Computed values

compound & symmetry & functional & result \\
\hline
KCdInBr6 & P-31c & r2SCAN+rVV10 & zz component of the K electric-field-gradient tensor in its principal axis system -0.51 ×10²¹ V/m²; potassium electric field gradient (EFG) asymmetry parameter 0.00; magnitude of C$_{Q}$(K) 0.748 MHz; highest K NQR frequency 0.374 MHz; zz component of the Cd electric-field-gradient tensor in its principal axis system 0.46 ×10²¹ V/m²; cadmium electric field gradient (EFG) asymmetry parameter 0.00 \\
CaTe$_{2}$F$_{10}$ & C2/c & r2SCAN+rVV10 & zz component of the Ca electric-field-gradient tensor in its principal axis system 1.32 ×10²¹ V/m²; calcium electric field gradient (EFG) asymmetry parameter 0.55; magnitude of C$_{Q}$(Ca) 1.30 MHz; highest Ca NQR frequency 0.269 MHz; zz component of the Te electric-field-gradient tensor in its principal axis system -40.4 ×10²¹ V/m²; tellurium electric field gradient (EFG) asymmetry parameter 0.05 \\
Ba$_{8}$Pd$_{2}$In & C2/m & r2SCAN & zz component of the Pd electric-field-gradient tensor in its principal axis system -8.54 ×10²¹ V/m²; palladium electric field gradient (EFG) asymmetry parameter 0.09; magnitude of C$_{Q}$(Pd) 136 MHz; highest Pd NQR frequency 40.8 MHz; zz component of the In electric-field-gradient tensor in its principal axis system -3.65 ×10²¹ V/m²; indium electric field gradient (EFG) asymmetry parameter 0.24 \\
LaIr$_{2}$SnSb & P4/nmm & r2SCAN & zz component of the Sb electric-field-gradient tensor in its principal axis system -12.1 ×10²¹ V/m²; antimony electric field gradient (EFG) asymmetry parameter 0.00; magnitude of C$_{Q}$(Sb) 159 MHz; highest Sb NQR frequency 47.6 MHz \\
Fe$_{2}$C$_{2}$N$_{3}$H$_{3}$F$_{5}$ & C2/c & r2SCAN & zz component of the C electric-field-gradient tensor in its principal axis system -2.59 ×10²¹ V/m²; carbon electric field gradient (EFG) asymmetry parameter 0.32 \\
mikasaite (Fe$_{2}$(SO$_{4}$)$_{3}$) & - & r2SCAN+U & zz component of the S electric-field-gradient tensor in its principal axis system 0.97 ×10²¹ V/m²; sulfur electric field gradient (EFG) asymmetry parameter 0.73; magnitude of C$_{Q}$(S) 1.63 MHz; highest S NQR frequency 0.886 MHz \\
Rb3LiCr2Br9 & P-3m1 & r2SCAN+U+rVV10 & zz component of the Li electric-field-gradient tensor in its principal axis system -0.059 ×10²¹ V/m²; lithium electric field gradient (EFG) asymmetry parameter 0.02; magnitude of C$_{Q}$(Li) 0.057 MHz; highest Li NQR frequency 0.028 MHz; zz component of the Cr electric-field-gradient tensor in its principal axis system -5.16 ×10²¹ V/m²; chromium electric field gradient (EFG) asymmetry parameter 0.02 \\
YRh$_{2}$Al$_{3}$ & P6/mmm & r2SCAN & zz component of the Y electric-field-gradient tensor in its principal axis system 10.2 ×10²¹ V/m²; yttrium electric field gradient (EFG) asymmetry parameter 0.00; zz component of the Rh electric-field-gradient tensor in its principal axis system 6.42 ×10²¹ V/m²; rhodium electric field gradient (EFG) asymmetry parameter 0.00; zz component of the Al electric-field-gradient tensor in its principal axis system 3.21 ×10²¹ V/m²; aluminum electric field gradient (EFG) asymmetry parameter 0.93 \\
Ta$_{2}$Ru$_{5}$Ge & Pbam & r2SCAN & zz component of the Ta electric-field-gradient tensor in its principal axis system -7.45 ×10²¹ V/m²; tantalum electric field gradient (EFG) asymmetry parameter 0.17; magnitude of C$_{Q}$(Ta) 571 MHz; highest Ta NQR frequency 122 MHz; zz component of the Ge electric-field-gradient tensor in its principal axis system 6.22 ×10²¹ V/m²; germanium electric field gradient (EFG) asymmetry parameter 0.49 \\
Na2MnU2(C2O4)6·4H2O & P-1 & r2SCAN+U & zz component of the Na electric-field-gradient tensor in its principal axis system 1.05 ×10²¹ V/m²; sodium electric field gradient (EFG) asymmetry parameter 0.63; magnitude of C$_{Q}$(Na) 2.64 MHz; highest Na NQR frequency 1.40 MHz; zz component of the Mn electric-field-gradient tensor in its principal axis system -1.82 ×10²¹ V/m²; manganese electric field gradient (EFG) asymmetry parameter 0.71 \\
BaCaAu2Zn2 & P-3m1 & r2SCAN & zz component of the Ba electric-field-gradient tensor in its principal axis system -9.36 ×10²¹ V/m²; barium electric field gradient (EFG) asymmetry parameter 0.00; magnitude of C$_{Q}$(Ba) 53.4 MHz; highest Ba NQR frequency 26.7 MHz; zz component of the Zn electric-field-gradient tensor in its principal axis system 6.89 ×10²¹ V/m²; zinc electric field gradient (EFG) asymmetry parameter 0.00 \\
RaSi$_{7}$N$_{10}$ & Pc & r2SCAN & zz component of the Ra electric-field-gradient tensor in its principal axis system -12.6 ×10²¹ V/m²; radium electric field gradient (EFG) asymmetry parameter 0.07 \\
YPdPtZn & R3m & r2SCAN & zz component of the Y electric-field-gradient tensor in its principal axis system -6.25 ×10²¹ V/m²; yttrium electric field gradient (EFG) asymmetry parameter 0.00; zz component of the Pd electric-field-gradient tensor in its principal axis system 7.58 ×10²¹ V/m²; palladium electric field gradient (EFG) asymmetry parameter 0.00; magnitude of C$_{Q}$(Pd) 121 MHz; highest Pd NQR frequency 36.3 MHz \\
BaMgRhGa$_{2}$ & P4/mmm & r2SCAN & zz component of the Ba electric-field-gradient tensor in its principal axis system -0.12 ×10²¹ V/m²; barium electric field gradient (EFG) asymmetry parameter 0.00; magnitude of C$_{Q}$(Ba) 0.697 MHz; highest Ba NQR frequency 0.349 MHz; zz component of the Mg electric-field-gradient tensor in its principal axis system -4.23 ×10²¹ V/m²; magnesium electric field gradient (EFG) asymmetry parameter 0.00 \\
NiTiS2 & Pnma & r2SCAN & zz component of the Ni electric-field-gradient tensor in its principal axis system -2.09 ×10²¹ V/m²; nickel electric field gradient (EFG) asymmetry parameter 0.36; magnitude of C$_{Q}$(Ni) 8.18 MHz; highest Ni NQR frequency 4.18 MHz; zz component of the Ti electric-field-gradient tensor in its principal axis system -1.08 ×10²¹ V/m²; titanium electric field gradient (EFG) asymmetry parameter 0.74 \\
Mg$_{3}$NF$_{3}$ & Pm$\bar{3}$m & r2SCAN & zz component of the Mg electric-field-gradient tensor in its principal axis system -4.45 ×10²¹ V/m²; magnesium electric field gradient (EFG) asymmetry parameter 0.00; magnitude of C$_{Q}$(Mg) 21.4 MHz; highest Mg NQR frequency 6.42 MHz; zz component of the N electric-field-gradient tensor in its principal axis system 0.00 ×10²¹ V/m²; zz component of the F electric-field-gradient tensor in its principal axis system -4.72 ×10²¹ V/m² \\
CsRaVSe$_{4}$ & P2$_{1}$/m & r2SCAN+rVV10 & zz component of the V electric-field-gradient tensor in its principal axis system -1.49 ×10²¹ V/m²; vanadium electric field gradient (EFG) asymmetry parameter 0.69; magnitude of C$_{Q}$(V) 1.87 MHz; highest V NQR frequency 0.380 MHz \\
Ba$_{2}$CuZn$_{2}$ & C2/m & r2SCAN & zz component of the Cu electric-field-gradient tensor in its principal axis system 4.55 ×10²¹ V/m²; copper electric field gradient (EFG) asymmetry parameter 0.14; magnitude of C$_{Q}$(Cu) 24.2 MHz; highest Cu NQR frequency 12.2 MHz \\
Ca$_{3}$Pd$_{4}$Ge$_{4}$ & I$\bar{4}$3m & r2SCAN & zz component of the Ca electric-field-gradient tensor in its principal axis system -4.90 ×10²¹ V/m²; calcium electric field gradient (EFG) asymmetry parameter 0.00; magnitude of C$_{Q}$(Ca) 4.84 MHz; highest Ca NQR frequency 1.04 MHz; zz component of the Pd electric-field-gradient tensor in its principal axis system 0.12 ×10²¹ V/m²; palladium electric field gradient (EFG) asymmetry parameter 0.00 \\
SrCaPd$_{4}$Sn$_{2}$ & P$\bar{6}$m2 & r2SCAN & zz component of the Sr electric-field-gradient tensor in its principal axis system -7.05 ×10²¹ V/m²; strontium electric field gradient (EFG) asymmetry parameter 0.00; magnitude of C$_{Q}$(Sr) 52.0 MHz; highest Sr NQR frequency 8.66 MHz; zz component of the Ca electric-field-gradient tensor in its principal axis system -2.54 ×10²¹ V/m²; calcium electric field gradient (EFG) asymmetry parameter 0.00 \\
Rb$_{2}$ClF$_{6}$ & I4/mmm & r2SCAN & zz component of the Rb electric-field-gradient tensor in its principal axis system 3.78 ×10²¹ V/m²; rubidium electric field gradient (EFG) asymmetry parameter 0.00; magnitude of C$_{Q}$(Rb) 12.2 MHz; highest Rb NQR frequency 6.10 MHz; zz component of the Cl electric-field-gradient tensor in its principal axis system -52.7 ×10²¹ V/m²; chlorine electric field gradient (EFG) asymmetry parameter 0.00 \\
Cs2KAcBr6 & P21/c & r2SCAN+rVV10 & zz component of the Cs electric-field-gradient tensor in its principal axis system -2.30 ×10²¹ V/m²; cesium electric field gradient (EFG) asymmetry parameter 0.40; magnitude of C$_{Q}$(Cs) 0.190 MHz; highest Cs NQR frequency 0.040 MHz; zz component of the K electric-field-gradient tensor in its principal axis system 0.54 ×10²¹ V/m²; potassium electric field gradient (EFG) asymmetry parameter 0.30 \\
Sr2Au3Al & Pmm2 & r2SCAN & zz component of the Al electric-field-gradient tensor in its principal axis system 3.92 ×10²¹ V/m²; aluminum electric field gradient (EFG) asymmetry parameter 0.18; magnitude of C$_{Q}$(Al) 13.9 MHz; highest Al NQR frequency 4.14 MHz \\
Sc$_{4}$C$_{2}$O & R$\bar{3}$m & r2SCAN & zz component of the C electric-field-gradient tensor in its principal axis system 0.46 ×10²¹ V/m²; carbon electric field gradient (EFG) asymmetry parameter 0.00; zz component of the O electric-field-gradient tensor in its principal axis system -1.55 ×10²¹ V/m²; oxygen electric field gradient (EFG) asymmetry parameter 0.00; magnitude of C$_{Q}$(O) 0.958 MHz; highest O NQR frequency 0.287 MHz \\
Zn$_{2}$Ga$_{8}$Sn & Cmmm & r2SCAN & zz component of the Zn electric-field-gradient tensor in its principal axis system 2.25 ×10²¹ V/m²; zinc electric field gradient (EFG) asymmetry parameter 0.06; magnitude of C$_{Q}$(Zn) 6.63 MHz; highest Zn NQR frequency 1.99 MHz; zz component of the Sn electric-field-gradient tensor in its principal axis system 3.07 ×10²¹ V/m²; tin electric field gradient (EFG) asymmetry parameter 0.27 \\
Zr4NiSn & P4/mcc & r2SCAN & zz component of the Zr electric-field-gradient tensor in its principal axis system 6.09 ×10²¹ V/m²; zirconium electric field gradient (EFG) asymmetry parameter 0.37; magnitude of C$_{Q}$(Zr) 25.9 MHz; highest Zr NQR frequency 7.58 MHz; zz component of the Ni electric-field-gradient tensor in its principal axis system 4.22 ×10²¹ V/m²; nickel electric field gradient (EFG) asymmetry parameter 0.00 \\
Y$_{3}$Fe$_{2}$ & P4/mbm & r2SCAN & zz component of the Fe electric-field-gradient tensor in its principal axis system 3.07 ×10²¹ V/m²; iron electric field gradient (EFG) asymmetry parameter 0.20 \\
La$_{5}$Rh$_{2}$Ga & I4/mcm & r2SCAN & zz component of the Rh electric-field-gradient tensor in its principal axis system -4.84 ×10²¹ V/m²; rhodium electric field gradient (EFG) asymmetry parameter 0.64; zz component of the Ga electric-field-gradient tensor in its principal axis system -1.99 ×10²¹ V/m²; gallium electric field gradient (EFG) asymmetry parameter 0.00; magnitude of C$_{Q}$(Ga) 8.21 MHz; highest Ga NQR frequency 4.11 MHz \\
Rb$_{2}$Ce$_{2}$MgSe$_{6}$ & C2/m & r2SCAN+rVV10 & zz component of the Mg electric-field-gradient tensor in its principal axis system -0.22 ×10²¹ V/m²; magnesium electric field gradient (EFG) asymmetry parameter 0.35; magnitude of C$_{Q}$(Mg) 1.06 MHz; highest Mg NQR frequency 0.310 MHz \\
CrTa$_{4}$S$_{8}$ & P6$_{3}$/mmc & r2SCAN & zz component of the Cr electric-field-gradient tensor in its principal axis system -1.58 ×10²¹ V/m²; chromium electric field gradient (EFG) asymmetry parameter 0.13; magnitude of C$_{Q}$(Cr) 5.72 MHz; highest Cr NQR frequency 2.87 MHz \\
ThSiTe & I4/mmm & r2SCAN+rVV10 & zz component of the Te electric-field-gradient tensor in its principal axis system -0.85 ×10²¹ V/m²; tellurium electric field gradient (EFG) asymmetry parameter 0.00 \\
La2Rh2AsPO2 & P4mm & r2SCAN & zz component of the Rh electric-field-gradient tensor in its principal axis system 1.19 ×10²¹ V/m²; rhodium electric field gradient (EFG) asymmetry parameter 0.61; zz component of the As electric-field-gradient tensor in its principal axis system -3.46 ×10²¹ V/m²; arsenic electric field gradient (EFG) asymmetry parameter 0.00; magnitude of C$_{Q}$(As) 26.0 MHz; highest As NQR frequency 13.0 MHz \\